First-principles data

According to GGA-PBEsol, Hg3CdSeSTe2 (Pm, no. 6) has an E_form of -0.21 eV per atom.
According to GGA-PBEsol, La2Ni3PtSi2Ge2 (I2_12_12_1, no. 24) has an E_form of -0.86 eV per atom.
At the DFT-LDA level, MoWPt6Cu4 (I4/mmm, no. 139) (remark: doubtful: it includes the strain energy of another functional's geometry) shows an E_form of -0.22 eV per atom.
According to PET-OMat-S (machine-learned potential), Sr3CaPt2Cu2Al8 (Cm, no. 8) has an E_form of -0.56 eV per atom.
According to r²SCAN, Ag3InGa2Se6 (C2/m, no. 12) has an E_form of -0.39 eV per atom.
At the PET-OMat-S (machine-learned potential) level, Ti4Mo (I4/m, no. 87) shows an E_form of -0.04 eV per atom.
At the OFR2 level, Mg4Au3Ga (P4/mmm, no. 123) (remark: doubtful: it includes the strain energy of another functional's geometry) shows an E_form of -0.46 eV per atom.
According to r2SCAN+rVV10, a nanosheet of Hf2ZrV2Se10 (C2/m, no. 12) (1 layer) (remark: doubtful: it includes the strain energy of another functional's geometry) has an E_form of -1.15 eV per atom.
According to SevenNet-l3i5 (machine-learned potential), YPt2GaGe (P4/nmm) (remark: doubtful: it relaxed to a cell whose proportions differ from the given one's by over 8%) has an E_form of -0.96 eV per atom.
At the PET-OMat-S (machine-learned potential) level, YPt2B2C (yttrium platinum borocarbide) (I4/mmm, no. 139) shows an E_form of -0.66 eV per atom.
At the GGA-PBEsol level, FeTaNbO6 (Cm) shows an E_form of -2.36 eV per atom.
According to HSE, CaLa2Au6 (P6/mmm, no. 191) has an E_form of -0.76 eV per atom.
According to SevenNet-l3i5 (machine-learned potential), TiMo3N4 (P3m1, no. 156) has an E_form of -0.72 eV per atom.
At the MACE-MPA-0 (machine-learned potential) level, TiTa5W6 (Immm) shows an E_form of -0.08 eV per atom.
At the TM level, Ti2Ag3AuGa2 (P4mm, no. 99) (remark: doubtful: it includes the strain energy of another functional's geometry) shows an E_form of -0.07 eV per atom.
At the HSE level, Ni8Al (I4/mmm) (remark: doubtful: it includes the strain energy of another functional's geometry) shows an E_form of -0.21 eV per atom.
At the DFT-LDA level, In2Te4S (C2/m) (remark: doubtful: it includes the strain energy of another functional's geometry) shows an E_form of -0.14 eV per atom.
At the r2SCAN-L level, Ti10PdPt (C2/m) (remark: doubtful: it includes the strain energy of another functional's geometry) shows an E_form of -0.23 eV per atom.
At the DFT-LDA level, Bi2In3SbTe9 (Cm, no. 8) (remark: doubtful: it includes the strain energy of another functional's geometry) shows an E_form of -0.21 eV per atom.
According to PET-OMat-S (machine-learned potential), Y2CuAl3 (P3m1) has an E_form of -0.46 eV per atom.
According to HSE, InAl4N5 (I-4, no. 82) has an E_form of -1.15 eV per atom.
According to HSE, Cs4Pd2Te3Se (Pm) has an E_form of -0.99 eV per atom.
At the HSE level, Fr4RbBr5 (Immm, no. 71) shows an E_form of -1.89 eV per atom.
According to r²SCAN, Cu12AlSn3 (P-6m2) has an E_form of -0.01 eV per atom.